Q: What does PBE give for orthorhombic Al3P2As (Imm2) (remark: without LO-TO splitting)?
A: The top zone-centre optical mode is 424 cm⁻¹.